Calculated properties

[DFT-r2SCAN] low-density non-crystalline InGaZnO4 (mass density 5.24 g/cm³), O atom (bonded to 1 In and 2 Ga at 1.81 to 2.08 Å), defect-free, melt-quenched sample 6 (remark: such values missed their lab check; a learned potential made the glass): ¹⁷O quadrupole coupling constant (C_Q) = 5.11 MHz, asymmetry parameter of the nuclear quadrupole interaction = 0.22